Relaxed structures from a DFT study of interstitial Si in GaAlSb2 (P-4m2)

They can include metastable forms and reference structures, such as a clean host or a free molecule. Learned potentials proposed many of the starting structures, and made any amorphous part.

A periodic cell (Al12Ga12Sb24Si, charge +2), relaxed in r2SCAN+rVV10:
49
Lattice="-4.3383 -8.6766 -6.1288 4.3383 -8.6766 6.1288 -8.6766 4.3383 6.1288" pbc="T T T"
Al -6.506 -6.555 -3.058
Al -2.165 -10.943 -2.99
Al -2.175 -6.437 -2.981
Sb -6.37 -4.337 -1.609
Sb -2.173 -13.101 -1.473
Sb -6.527 -8.68 -1.494
Sb -2.191 -8.702 -1.513
Sb -2.169 -4.269 -1.476
Ga -8.514 -4.319 -0.099
Ga -4.38 -8.698 0.033
Ga -4.32 -4.336 0.052
Sb 0.02 -15.197 1.519
Sb -4.327 -10.875 1.528
Sb 0.004 -10.841 1.489
Sb -8.689 -6.506 1.501
Sb -4.345 -6.519 1.522
Sb -0.038 -6.527 1.519
Si -10.827 -4.347 1.488
Sb -4.337 -2.171 1.545
Sb 0.015 -2.186 1.532
Sb -8.702 -2.141 1.511
Al -2.149 -10.813 3.041
Al 2.149 -6.516 3.035
Al -6.504 -10.796 3.055
Al -6.506 -6.467 3.066
Al -2.189 -6.519 3.081
Al -6.511 -2.191 3.072
Al -2.173 -2.155 3.095
Sb 2.069 -8.686 4.547
Sb -6.475 -12.989 4.6
Sb -2.161 -8.686 4.618
Sb -6.511 -8.644 4.582
Sb -6.483 -4.331 4.611
Sb -2.155 -4.343 4.591
Sb -6.535 -0.013 4.588
Ga 4.224 -8.688 6.039
Ga -8.648 -8.668 6.114
Ga -4.35 -8.629 6.098
Ga -0.023 -4.357 6.144
Ga -8.648 -4.338 6.106
Ga -4.31 -4.328 6.125
Ga -8.657 -0.032 6.136
Ga -4.383 -0.033 6.108
Ga -0.026 -8.686 6.17
Sb -4.315 -6.491 7.653
Sb 0.005 -6.511 7.665
Sb -4.341 -2.172 7.659
Al -6.506 -6.513 9.156
Al -2.159 -6.523 9.208

A periodic cell (Al12Ga12Sb24Si, charge +4), relaxed in r2SCAN+rVV10 with forces of up to 0.13 eV/Å left:
49
Lattice="-4.3383 -8.6766 -6.1288 4.3383 -8.6766 6.1288 -8.6766 4.3383 6.1288" pbc="T T T"
Al -6.498 -6.502 -3.114
Sb -2.17 -8.613 -1.655
Sb -2.171 -4.368 -1.7
Sb -6.542 -8.673 -1.625
Sb -6.56 -4.339 -1.613
Sb -2.163 -12.983 -1.527
Ga -8.724 -4.331 -0.086
Ga -4.44 -4.329 -0.086
Ga -4.462 -8.725 -0.032
Al -2.203 -6.483 0.076
Sb 0.01 -15.192 1.446
Sb -8.674 -6.484 1.421
Sb -8.69 -2.163 1.43
Sb -4.32 -2.176 1.425
Sb -0.054 -2.178 1.43
Sb -4.31 -10.875 1.474
Sb -0.029 -10.85 1.454
Sb -4.44 -6.519 1.54
Sb 0.065 -6.515 1.531
Al -10.865 -6.64 2.891
Si -10.839 -2.161 2.891
Al -6.506 -10.842 2.98
Al -2.164 -10.828 3.024
Al -6.501 -2.192 2.964
Al -2.197 -2.195 3.011
Al -6.667 -6.5 3.135
Al -2.195 -6.522 3.119
Sb -6.508 -13.003 4.506
Sb -6.491 -8.706 4.537
Sb -6.446 -4.299 4.542
Sb -6.434 -0.016 4.467
Sb -2.173 -8.706 4.587
Sb 2.169 -8.677 4.597
Sb -2.161 -4.324 4.566
Ga -8.553 -0.008 6.012
Ga -8.625 -8.664 6.062
Ga -0.006 -8.658 6.087
Ga -4.364 -8.644 6.073
Ga -8.571 -4.352 6.062
Ga -4.316 -4.351 6.101
Ga -0.007 -4.354 6.088
Ga -4.348 -0.013 6.076
Sb -4.295 -6.518 7.597
Sb 0.029 -6.51 7.591
Sb -4.33 -2.17 7.573
Al -6.491 -6.367 9.043
Al -2.133 -6.491 9.128
Al -6.362 -2.15 9.255
Ga -4.29 -4.351 12.179

A periodic cell (Al12Ga12Sb24Si), relaxed in r2SCAN+rVV10 with forces of up to 0.18 eV/Å left:
49
Lattice="-4.3383 -8.6766 -6.1288 4.3383 -8.6766 6.1288 -8.6766 4.3383 6.1288" pbc="T T T"
Si -4.282 -7.878 -3.788
Al -2.257 -10.876 -3.115
Al -6.514 -6.587 -3.001
Sb -2.196 -13.017 -1.574
Sb -2.279 -8.661 -1.624
Sb -2.155 -4.301 -1.554
Sb -6.622 -8.759 -1.493
Sb -6.563 -4.362 -1.517
Ga -4.347 -4.342 -0.05
Ga -4.416 -8.672 -0.018
Ga -8.702 -4.347 0.011
Ga -12.926 -4.326 0.05
Sb -0.002 -10.696 1.428
Sb -0.043 -2.281 1.439
Sb -4.32 -10.846 1.487
Sb -8.73 -6.509 1.533
Sb -4.336 -6.489 1.479
Sb 0.002 -6.502 1.503
Sb -4.339 -2.189 1.487
Sb -8.658 -2.144 1.453
Sb 0.012 -13.941 2.049
Al -6.493 -10.851 3.016
Al -2.146 -10.877 3.028
Al -2.172 -6.524 3.038
Al -6.506 -6.444 2.991
Al -2.17 -2.218 3.033
Al -10.755 -2.113 3.018
Al -6.5 -2.149 3.028
Al 2.156 -6.55 3.08
Sb -6.4 -8.635 4.465
Sb -6.491 -12.991 4.573
Sb -2.125 -8.7 4.561
Sb -2.168 -4.363 4.588
Sb -6.517 -4.308 4.564
Sb -6.516 0.003 4.578
Sb 2.228 -8.672 4.651
Ga -8.598 -8.453 5.858
Ga -8.718 -4.219 6.038
Ga 0.03 -8.693 6.114
Ga -4.293 -8.645 6.079
Ga 0.006 -4.353 6.125
Ga -4.345 -4.343 6.108
Ga -8.673 -0.072 6.096
Ga -4.42 -0.029 6.188
Sb -4.324 -6.504 7.63
Sb 0.041 -6.53 7.634
Sb -4.363 -2.208 7.669
Al -6.508 -6.454 9.158
Al -2.142 -6.497 9.179

A periodic cell (Al12Ga12Sb24Si, atomic moments summing to 0.8 μB), relaxed in r2SCAN+rVV10 with forces of up to 0.20 eV/Å left:
49
Lattice="-4.3383 -8.6766 -6.1288 4.3383 -8.6766 6.1288 -8.6766 4.3383 6.1288" pbc="T T T"
Al -6.549 -6.492 -3.062
Sb -6.49 -8.702 -1.593
Sb -2.186 -4.341 -1.558
Sb -2.199 -13.023 -1.542
Sb -2.199 -8.699 -1.512
Sb -6.494 -4.328 -1.542
Ga -0.028 -12.943 -0.035
Ga -8.609 -8.723 -0.011
Ga -4.389 -8.699 0.01
Ga -4.333 -4.343 -0.015
Ga -8.609 -4.321 0.081
Ga -0.045 -0.012 0.066
Sb -0.082 -15.087 1.487
Sb -4.351 -10.869 1.53
Sb -0.006 -10.813 1.495
Sb -8.596 -6.58 1.523
Sb -4.319 -6.511 1.499
Sb 0.006 -6.529 1.488
Sb -0.073 -2.303 1.483
Sb -4.34 -2.179 1.501
Sb -8.615 -2.07 1.528
Si -10.907 -4.357 1.718
Al -2.162 -10.843 3.046
Al -10.862 -6.567 2.991
Al -2.15 -6.508 3.035
Al -10.873 -2.134 2.999
Al -6.501 -10.821 3.107
Al 2.153 -10.842 3.053
Al -6.45 -6.513 3.084
Al -2.196 -2.225 3.056
Al -6.466 -2.131 3.073
Sb -6.48 -8.655 4.641
Sb -2.142 -8.669 4.565
Sb 2.168 -8.675 4.587
Sb -2.187 -4.366 4.611
Sb -6.484 -4.321 4.577
Sb -6.477 0.001 4.635
Sb -6.474 -12.997 4.663
Ga 0.004 -8.683 6.122
Ga -4.272 -8.609 6.124
Ga -0.018 -4.361 6.136
Ga -8.654 -4.34 6.09
Ga -4.345 -4.337 6.149
Ga -8.693 -0.081 6.074
Sb -4.332 -6.482 7.678
Sb -0.036 -6.525 7.659
Sb -4.317 -2.182 7.67
Al -2.174 -6.507 9.24
Al -6.507 -2.169 9.179

A periodic cell (Al12Ga12Sb24Si, charge -2), relaxed in r2SCAN+rVV10 with forces of up to 0.20 eV/Å left:
49
Lattice="-4.3383 -8.6766 -6.1288 4.3383 -8.6766 6.1288 -8.6766 4.3383 6.1288" pbc="T T T"
Si -4.305 -9.486 -4.027
Al -2.31 -10.62 -3.153
Al -6.435 -6.488 -3.064
Sb -2.205 -4.35 -1.635
Sb -2.098 -12.809 -1.503
Sb -6.554 -8.618 -1.452
Sb -6.463 -4.29 -1.546
Sb -2.085 -8.609 -1.44
Ga -4.308 -12.948 -0.025
Ga -4.313 -8.606 0.001
Ga -8.64 -4.301 -0.028
Ga -4.289 -4.317 -0.006
Ga 0.005 -12.975 0.062
Ga -8.679 -8.6 0.105
Sb 0.021 -15.179 1.442
Sb -4.332 -10.777 1.532
Sb 0.002 -6.67 1.494
Sb -4.337 -6.458 1.548
Sb -8.628 -2.15 1.525
Sb -4.218 -2.135 1.479
Sb 0.035 -10.864 1.566
Sb -8.745 -6.408 1.564
Sb 0.053 -3.552 1.988
Al -10.856 -2.204 3.018
Al -6.394 -2.165 3.022
Al -1.995 -1.998 2.961
Al -6.506 -10.764 3.062
Al -2.16 -10.769 3.08
Al 2.185 -10.774 3.103
Al -6.526 -6.45 3.072
Al -2.138 -6.386 3.076
Al 2.099 -6.319 3.107
Sb -6.463 -12.967 4.542
Sb -6.406 0.012 4.531
Sb -6.508 -8.615 4.627
Sb -2.156 -8.584 4.605
Sb 2.174 -8.559 4.56
Sb -6.455 -4.303 4.624
Sb -2.19 -4.19 4.617
Ga -8.674 -0.297 5.834
Ga -4.323 -8.643 6.141
Ga 0.034 -8.624 6.122
Ga -8.616 -4.45 6.153
Ga -4.297 -4.304 6.208
Sb 0.063 -6.444 7.63
Sb -4.328 -6.492 7.696
Sb -4.39 -2.114 7.719
Al -2.105 -6.471 9.16
Ga -4.324 -4.412 12.148

A periodic cell (Al12Ga12Sb24Si, charge -1, atomic moments summing to 0.4 μB), relaxed in r2SCAN+rVV10 with forces of up to 0.24 eV/Å left:
49
Lattice="-4.3383 -8.6766 -6.1288 4.3383 -8.6766 6.1288 -8.6766 4.3383 6.1288" pbc="T T T"
Si -4.334 -7.81 -3.963
Al -2.268 -10.802 -3.093
Al -6.427 -6.66 -3.081
Al -2.245 -6.568 -3.136
Sb -2.216 -12.987 -1.609
Sb -6.544 -4.419 -1.551
Sb -2.119 -4.382 -1.558
Sb -6.602 -8.751 -1.451
Sb -2.161 -8.663 -1.511
Ga -4.324 -4.335 -0.077
Ga -4.314 -13.035 0.011
Ga -4.36 -8.678 -0.014
Ga -8.674 -4.351 0.012
Ga -0.002 -4.357 0.007
Sb 0.027 -10.661 1.441
Sb -0.048 -2.191 1.441
Sb -4.305 -10.85 1.5
Sb -8.735 -6.512 1.546
Sb -4.328 -6.479 1.478
Sb 0.008 -6.46 1.526
Sb -8.729 -2.173 1.504
Sb -4.355 -2.195 1.495
Sb 0.005 -13.824 1.976
Al -6.478 -10.865 3.026
Al -2.12 -10.905 3.035
Al -6.498 -6.44 2.99
Al -6.529 -2.144 3.034
Al -2.176 -6.537 3.056
Al 2.15 -6.545 3.088
Al -2.174 -2.196 3.053
Sb -6.411 -8.633 4.461
Sb -6.491 -13.005 4.582
Sb -2.156 -8.724 4.579
Sb 2.161 -8.714 4.584
Sb -2.153 -4.367 4.597
Sb -6.5 -4.304 4.575
Sb -6.512 0 4.605
Ga -8.633 -8.373 5.805
Ga -8.68 -12.949 6.075
Ga -4.327 -8.684 6.11
Ga 0.01 -8.698 6.119
Ga -4.331 -4.351 6.116
Ga -8.662 -4.189 6.101
Ga -4.398 -0.046 6.212
Sb -4.314 -6.521 7.637
Sb 0.062 -6.541 7.642
Sb -4.361 -2.224 7.693
Al -6.504 -6.539 9.165
Al -2.124 -6.508 9.186

A periodic cell (Al12Ga12Sb24Si, charge +1, atomic moments summing to 0.4 μB), relaxed in r2SCAN+rVV10 with forces of up to 0.11 eV/Å left:
49
Lattice="-4.3383 -8.6766 -6.1288 4.3383 -8.6766 6.1288 -8.6766 4.3383 6.1288" pbc="T T T"
Al -2.24 -10.894 -3.076
Al -6.51 -6.558 -3.053
Sb -6.43 -4.345 -1.594
Sb -2.168 -13.056 -1.513
Sb -6.538 -8.704 -1.513
Sb -2.21 -8.692 -1.534
Sb -2.195 -4.32 -1.524
Ga -4.389 -8.703 0.024
Ga -8.704 -8.642 0.013
Ga -0.037 -4.463 -0.018
Ga -4.34 -4.353 0.017
Ga -8.541 -4.237 -0.01
Ga -0.094 -0.138 -0.018
Sb -0.001 -15.242 1.505
Sb -4.334 -10.882 1.526
Sb 0.009 -10.893 1.473
Sb -0.024 -6.592 1.5
Sb -4.356 -6.521 1.517
Sb -8.674 -6.449 1.536
Sb -0.087 -2.326 1.522
Sb -4.343 -2.182 1.511
Sb -8.598 -2.034 1.512
Si -10.891 -4.3 1.551
Al -2.144 -10.838 3.03
Al -2.178 -6.509 3.048
Al 2.153 -6.51 3.042
Al -6.497 -10.789 3.081
Al -6.498 -6.456 3.093
Al -2.229 -2.21 3.099
Al -10.791 -2.114 3.05
Al -6.46 -2.115 3.088
Sb -6.467 -12.968 4.646
Sb -2.128 -8.675 4.565
Sb 2.119 -8.687 4.554
Sb -6.459 -8.632 4.612
Sb -2.177 -4.37 4.621
Sb -6.476 -4.29 4.606
Sb -6.532 0.026 4.636
Ga -8.64 -8.717 6.092
Ga -0.005 -8.684 6.142
Ga -4.265 -8.566 6.105
Ga -8.662 -4.393 6.081
Ga -0.004 -4.366 6.133
Ga -4.328 -4.3 6.16
Sb -4.313 -6.453 7.682
Sb 0.003 -6.521 7.663
Sb -4.328 -2.125 7.67
Al -6.515 -6.522 9.165
Al -2.149 -6.492 9.235

A periodic cell (Al12Ga12Sb24Si, charge +3, atomic moments summing to 0.5 μB), relaxed in r2SCAN+rVV10:
49
Lattice="-4.3383 -8.6766 -6.1288 4.3383 -8.6766 6.1288 -8.6766 4.3383 6.1288" pbc="T T T"
Al -6.501 -6.494 -3.11
Sb -2.163 -8.676 -1.67
Sb -2.17 -4.347 -1.654
Sb -6.539 -8.676 -1.629
Sb -6.555 -4.322 -1.612
Sb -2.15 -12.993 -1.536
Ga -4.418 -8.723 -0.079
Ga -8.722 -4.335 -0.089
Ga -4.431 -4.316 -0.073
Al -2.182 -6.527 0.053
Sb -4.32 -10.865 1.447
Sb -8.671 -6.502 1.406
Sb -8.701 -2.162 1.436
Sb -4.35 -2.162 1.44
Sb -0.037 -2.172 1.441
Sb 0.022 -15.194 1.466
Sb -0.013 -10.849 1.471
Sb -4.454 -6.516 1.524
Sb 0.076 -6.513 1.558
Al -10.842 -6.612 2.906
Si -10.837 -2.165 2.927
Al -6.503 -10.834 2.973
Al -2.176 -10.824 3.006
Al -6.523 -2.164 2.992
Al -2.196 -2.179 2.994
Al -6.663 -6.508 3.116
Al -2.204 -6.513 3.102
Sb -6.509 -12.999 4.501
Sb -6.508 -8.705 4.546
Sb -6.462 -4.306 4.539
Sb -6.471 0.003 4.503
Sb -2.18 -8.701 4.577
Sb 2.176 -8.692 4.595
Sb -2.162 -4.312 4.551
Ga -8.634 -8.668 6.09
Ga -0.011 -8.663 6.081
Ga -4.366 -8.646 6.066
Ga -8.594 -4.355 6.068
Ga -4.315 -4.351 6.081
Ga -0.003 -4.351 6.07
Ga -8.591 0.005 6.058
Ga -4.339 -0.018 6.059
Sb -4.286 -6.511 7.584
Sb 0.032 -6.504 7.579
Sb -4.327 -2.175 7.566
Al -2.127 -6.494 9.126
Al -6.473 -6.405 9.051
Al -6.36 -2.168 9.252
Ga -4.285 -4.353 12.187

A periodic cell (Al12Ga12Sb24Si, charge +2), relaxed in r2SCAN+rVV10 with forces of up to 0.20 eV/Å left:
49
Lattice="-4.3383 -8.6766 -6.1288 4.3383 -8.6766 6.1288 -8.6766 4.3383 6.1288" pbc="T T T"
Ga -4.348 -8.685 -6.074
Al -2.193 -10.857 -3.01
Al -6.485 -6.504 -3.032
Al -2.203 -6.535 -2.991
Sb -2.167 -13.017 -1.486
Sb -6.499 -8.668 -1.496
Sb -2.18 -8.702 -1.471
Sb -2.152 -4.362 -1.485
Sb -6.511 -4.349 -1.485
Ga -4.326 -13.032 0.046
Ga -4.346 -8.712 0.042
Ga -8.693 -4.365 -0.002
Ga -4.335 -4.291 0.013
Ga 0.012 -4.321 0.03
Ga -0.036 -12.986 0.094
Ga -0.025 -8.7 0.059
Sb 0.013 -15.188 1.548
Sb -4.349 -10.864 1.548
Sb -8.75 -6.519 1.512
Sb -4.33 -6.5 1.528
Sb 0.042 -6.502 1.522
Sb -4.337 -2.153 1.543
Sb -0.022 -10.834 1.598
Sb -8.683 -2.306 1.644
Sb 0.003 -2.177 1.562
Al -6.597 -6.509 3.019
Al -6.485 -10.874 3.09
Al -2.211 -10.875 3.101
Al 2.136 -10.868 3.125
Al -2.115 -6.481 3.066
Al 2.154 -6.51 3.131
Al -6.471 -2.196 3.105
Al -2.17 -2.141 3.079
Sb -6.54 -13.027 4.632
Sb -2.153 -8.688 4.644
Sb 2.18 -8.688 4.632
Si -4.442 -6.712 4.628
Sb -2.166 -4.306 4.64
Sb -6.52 -0.02 4.614
Sb -6.504 -8.708 4.672
Sb -6.499 -4.365 4.673
Ga -4.346 0.006 6.12
Ga 0.041 -8.647 6.189
Ga -4.31 -4.23 6.229
Ga -4.286 -8.819 6.321
Sb -4.345 -6.508 7.698
Sb 0.018 -6.501 7.696
Sb -4.352 -2.079 7.739
Al -2.137 -6.521 9.226

A periodic cell (Al12Ga12Sb24Si, charge +1, atomic moments summing to 0.4 μB), relaxed in r2SCAN+rVV10 with forces of up to 0.17 eV/Å left:
49
Lattice="-4.3383 -8.6766 -6.1288 4.3383 -8.6766 6.1288 -8.6766 4.3383 6.1288" pbc="T T T"
Al -6.565 -6.565 -3.111
Al -2.195 -10.828 -3.05
Al -2.256 -6.435 -2.956
Sb -2.174 -12.999 -1.537
Sb -6.525 -8.755 -1.524
Sb -2.169 -8.674 -1.487
Sb -6.542 -4.367 -1.497
Sb -2.017 -4.188 -1.528
Si -4.564 -6.389 -1.288
Ga -4.2 -4.148 -0.007
Ga -4.351 -8.887 0.066
Ga -8.724 -4.36 0.073
Sb 0.001 -15.145 1.502
Sb 0.046 -10.844 1.507
Sb -4.387 -6.564 1.484
Sb -8.716 -6.549 1.527
Sb 0.03 -6.484 1.503
Sb -0.005 -2.136 1.536
Sb -4.336 -11.025 1.576
Sb -8.745 -2.176 1.561
Sb -4.389 -2.089 1.561
Al -2.113 -10.891 3.034
Al -2.156 -6.543 3.002
Al -2.18 -2.22 3.036
Al -6.521 -10.886 3.083
Al -6.564 -6.524 3.062
Al -6.571 -2.185 3.079
Sb -2.201 -8.72 4.544
Sb -2.198 -4.381 4.543
Sb -6.507 -13.047 4.61
Sb -6.493 -8.698 4.582
Sb 2.182 -8.649 4.596
Sb -6.506 -4.357 4.589
Sb -6.469 -0.014 4.59
Ga -8.672 -13.004 6.132
Ga -4.338 -8.716 6.122
Ga -0.025 -8.689 6.056
Ga -8.673 -8.645 6.091
Ga -4.327 -4.351 6.102
Ga -0.026 -4.413 6.071
Ga -8.653 -4.323 6.144
Ga -4.341 -0.044 6.146
Ga -8.573 0.052 6.16
Sb -0.035 -6.554 7.598
Sb -4.293 -6.521 7.595
Sb -4.328 -2.207 7.649
Al -6.436 -6.422 9.137
Al -2.168 -6.525 9.187
Al -6.493 -2.151 9.193

A periodic cell (Al12Ga12Sb24Si), relaxed in r2SCAN+rVV10 with forces of up to 0.28 eV/Å left:
49
Lattice="-4.3383 -8.6766 -6.1288 4.3383 -8.6766 6.1288 -8.6766 4.3383 6.1288" pbc="T T T"
Al -6.354 -6.27 -3.224
Al -2.255 -10.883 -3.088
Sb -6.103 -8.347 -1.685
Sb -2.062 -8.708 -1.555
Sb -2.183 -13.024 -1.531
Sb -2.22 -4.372 -1.508
Sb -6.512 -4.248 -1.53
Ga -8.195 -8.301 -0.145
Ga -8.717 -4.351 -0.056
Ga -4.328 -12.992 0.033
Ga -4.144 -8.6 0.032
Ga -4.363 -4.282 0.023
Ga -0.021 -0.045 0.027
Ga -0.134 -4.306 0.126
Sb 0.106 -15.117 1.38
Sb 0.002 -10.867 1.519
Sb -4.352 -10.798 1.507
Sb -0.072 -6.53 1.541
Sb -4.331 -6.445 1.536
Sb -8.661 -2.252 1.512
Sb -8.709 -6.433 1.55
Sb -4.383 -2.121 1.567
Sb -0.179 -2.148 1.648
Al -6.569 -10.87 2.998
Al -6.509 -6.496 3.042
Al -10.832 -2.186 3.049
Al 2.16 -10.896 3.084
Al -2.178 -10.772 3.062
Al 2.026 -6.562 3.147
Al -2.205 -6.43 3.116
Al -6.532 -2.2 3.135
Al -2.406 -2.011 3.34
Sb -6.48 -8.685 4.506
Sb -6.555 -13.051 4.561
Sb 2.137 -8.735 4.636
Sb -2.174 -8.621 4.61
Sb -6.467 -4.402 4.65
Sb -2.191 -4.297 4.7
Sb -6.659 -0.035 4.702
Si -4.652 -1.703 5.254
Ga -8.622 -8.619 6.023
Ga -4.349 -8.808 6.103
Ga -8.626 -4.366 6.148
Ga -0.02 -8.67 6.151
Ga -4.342 -4.629 6.251
Sb -4.309 -6.764 7.737
Sb 0.054 -6.496 7.664
Sb -4.519 -2.451 7.737
Al -2.094 -6.582 9.229

A periodic cell (Al12Ga12Sb24Si, atomic moments summing to 0.8 μB), relaxed in r2SCAN+rVV10 with forces of up to 0.21 eV/Å left:
49
Lattice="-4.3383 -8.6766 -6.1288 4.3383 -8.6766 6.1288 -8.6766 4.3383 6.1288" pbc="T T T"
Al -2.185 -10.822 -3.014
Al -6.463 -6.455 -3.015
Al -2.161 -6.497 -3.033
Sb -2.131 -13.015 -1.522
Sb -2.188 -8.655 -1.486
Sb -6.527 -4.318 -1.46
Sb -2.222 -4.333 -1.49
Sb -6.44 -8.573 -1.443
Ga 0.007 -17.33 0.015
Ga -8.717 -4.321 0.019
Ga -4.237 -13.023 0.082
Ga -0.051 -8.726 0.051
Ga -4.293 -8.586 0.093
Ga -4.359 -4.344 0.067
Ga -0.093 -4.299 0.068
Sb 0.017 -15.17 1.54
Sb -4.3 -10.812 1.544
Sb -8.728 -6.484 1.538
Sb 0.001 -6.514 1.513
Sb -8.677 -2.163 1.535
Sb -4.303 -2.124 1.538
Sb -0.018 -10.875 1.577
Sb -4.319 -6.461 1.641
Sb -0.009 -2.13 1.563
Al -6.51 -10.828 3.019
Al -2.168 -10.843 3.132
Al 2.159 -10.849 3.101
Al -6.558 -6.536 3.062
Al -2.111 -6.524 3.112
Al -6.534 -2.139 3.138
Al -2.119 -2.127 3.187
Si -4.333 -2.166 4.472
Sb -6.524 -12.967 4.589
Sb -6.51 -8.684 4.591
Sb 2.184 -8.659 4.611
Sb -6.616 -4.403 4.605
Sb -6.662 0.106 4.607
Sb -2.154 -8.674 4.651
Sb -2.035 -4.388 4.66
Ga -4.347 -4.403 6.031
Ga -8.654 -8.675 6.143
Ga -4.348 -8.686 6.136
Ga -4.418 0.076 6.061
Ga 0.025 -8.605 6.158
Sb -4.378 -6.519 7.646
Sb -4.354 -2.183 7.579
Sb 0.022 -6.493 7.741
Al -2.218 -6.438 9.182
Al -6.51 -2.162 9.181

A periodic cell (Al12Ga12Sb24Si, charge +1, atomic moments summing to 0.4 μB), relaxed in r2SCAN+rVV10 with forces of up to 0.14 eV/Å left:
49
Lattice="-4.3383 -8.6766 -6.1288 4.3383 -8.6766 6.1288 -8.6766 4.3383 6.1288" pbc="T T T"
Ga -4.331 -8.689 -6.115
Al -6.435 -6.398 -3.103
Al -2.231 -10.838 -3.025
Al -2.168 -6.499 -3.043
Sb -2.169 -13.007 -1.514
Sb -2.14 -8.666 -1.514
Sb -6.364 -8.507 -1.511
Sb -6.492 -4.287 -1.512
Sb -2.174 -4.346 -1.491
Ga -8.695 -4.332 -0.051
Ga -4.325 -12.979 0.029
Ga -0.009 -8.696 0.036
Ga -8.547 -8.456 0.016
Ga -4.339 -4.306 0.031
Ga -4.244 -8.613 0.055
Ga -0.057 -4.34 0.097
Sb 0.05 -15.173 1.487
Sb 0.011 -10.861 1.537
Sb -4.311 -10.809 1.526
Sb -8.71 -2.194 1.495
Sb -4.335 -2.111 1.536
Sb -4.346 -6.457 1.556
Sb -0.042 -6.529 1.553
Sb -8.72 -6.397 1.594
Sb -0.062 -2.15 1.576
Al -6.501 -10.86 3.023
Al -6.561 -2.208 3.045
Al 2.158 -10.864 3.105
Al -2.153 -10.803 3.084
Al -6.512 -6.533 3.072
Al -2.198 -6.46 3.105
Al 2.107 -6.499 3.091
Al -2.239 -2.071 3.183
Sb -6.534 -13.035 4.568
Sb -6.527 -8.702 4.569
Sb 2.191 -8.677 4.604
Sb -2.165 -8.636 4.614
Sb -6.52 -4.384 4.64
Sb -2.181 -4.3 4.663
Sb -6.558 -0.018 4.658
Si -4.56 -2.005 4.877
Ga -8.663 -8.667 6.117
Ga -4.351 -8.727 6.099
Ga 0.012 -8.633 6.114
Ga -4.353 -4.519 6.227
Sb -4.402 -2.205 7.634
Sb -4.325 -6.669 7.741
Sb 0.048 -6.483 7.652
Al -2.098 -6.535 9.195

A periodic cell (Al12Ga12Sb24Si, charge +2), relaxed in r2SCAN+rVV10 with forces of up to 0.15 eV/Å left:
49
Lattice="-4.3383 -8.6766 -6.1288 4.3383 -8.6766 6.1288 -8.6766 4.3383 6.1288" pbc="T T T"
Al -6.449 -6.546 -3.083
Sb -2.144 -12.975 -1.514
Sb -6.492 -8.704 -1.542
Sb -2.137 -8.652 -1.522
Sb -6.523 -4.381 -1.54
Sb -2.155 -4.322 -1.515
Ga -8.642 -8.663 -0.003
Ga -4.318 -8.7 -0.027
Ga -8.668 -4.357 0.014
Ga -4.34 -4.439 -0.038
Ga -4.308 -12.917 0.055
Ga -12.948 -4.306 0.053
Sb 0.055 -15.157 1.534
Sb 0.004 -10.841 1.514
Sb -4.35 -6.564 1.509
Sb -8.649 -6.518 1.53
Sb 0.049 -6.485 1.49
Sb -8.643 -2.189 1.52
Sb 0.027 -2.157 1.521
Sb -4.329 -10.787 1.587
Sb -4.325 -2.374 1.617
Al -2.174 -6.509 3.009
Al -2.126 -10.894 3.063
Al 2.145 -10.855 3.059
Al -6.498 -10.848 3.108
Al -10.821 -6.465 3.058
Al -6.496 -6.524 3.078
Al -6.523 -2.2 3.108
Al -2.11 -2.2 3.079
Al -10.798 -2.144 3.075
Sb -6.484 -13.033 4.598
Sb -6.479 -8.678 4.614
Sb -2.158 -8.719 4.634
Sb 2.211 -8.674 4.612
Sb -6.494 -4.37 4.619
Sb -2.15 -4.368 4.639
Sb -6.467 -0.021 4.609
Si -0.02 -6.767 4.733
Ga -8.639 -8.673 6.142
Ga -4.342 -4.353 6.148
Ga -8.656 -4.349 6.131
Ga -8.653 0.053 6.105
Ga -4.354 -8.664 6.198
Ga 0.037 -8.917 6.277
Sb -4.265 -2.166 7.623
Sb -4.343 -6.493 7.681
Sb 0.009 -6.54 7.651
Al -6.425 -2.115 9.144
Al -2.191 -6.534 9.212

A periodic cell (Al12Ga12Sb24Si, charge +1, atomic moments summing to 0.4 μB), relaxed in r2SCAN+rVV10 with forces of up to 0.24 eV/Å left:
49
Lattice="-4.3383 -8.6766 -6.1288 4.3383 -8.6766 6.1288 -8.6766 4.3383 6.1288" pbc="T T T"
Al -2.171 -6.426 -3.068
Al -6.501 -6.523 -3.05
Sb -2.27 -8.632 -1.59
Sb -2.186 -4.224 -1.6
Sb -2.155 -12.933 -1.478
Sb -6.492 -8.697 -1.527
Sb -6.525 -4.388 -1.478
Ga 0.009 -13.099 0.017
Ga -4.306 -13.02 0.047
Ga -0.19 -8.848 -0.023
Ga -8.656 -8.652 -0.003
Ga -4.368 -8.676 0.039
Ga -8.681 -4.357 0.048
Ga -4.316 -4.335 -0.016
Sb -0.002 -15.231 1.531
Sb -0.102 -10.981 1.548
Sb -4.356 -10.85 1.543
Sb -4.32 -6.495 1.53
Sb -0.003 -6.474 1.462
Sb -8.664 -2.177 1.546
Sb -4.323 -2.19 1.528
Sb 0.01 -2.179 1.488
Sb -8.661 -6.519 1.559
Al -10.855 -6.488 3.047
Al -2.14 -2.166 3.04
Al -2.23 -10.915 3.123
Al -6.487 -10.836 3.109
Al -2.159 -6.598 3.071
Al -6.485 -6.536 3.097
Al 2.179 -6.396 3.128
Al -6.488 -2.1 3.062
Sb -2.02 -4.37 4.508
Sb -6.493 -13.003 4.624
Sb -6.496 -8.679 4.644
Sb -2.154 -8.731 4.628
Sb 2.149 -8.622 4.627
Sb -6.459 -4.289 4.59
Sb -6.486 0.041 4.606
Ga -8.697 0.045 6.049
Ga -4.317 -8.706 6.145
Ga -4.133 -4.365 6.058
Ga -8.673 4.327 6.12
Ga -0.005 -8.684 6.172
Si -6.611 -3.958 7.31
Sb -4.297 -6.513 7.633
Sb -4.3 -2.139 7.643
Sb 0.009 -6.512 7.669
Al -6.538 -6.337 9.075
Al -2.15 -6.472 9.207
